[r²SCAN] B2 MgSc [Pm-3m], Cu substituting for Mg, 1 in 16: density of states within about 0.4 eV of the Fermi energy = 0.978 states/eV per atom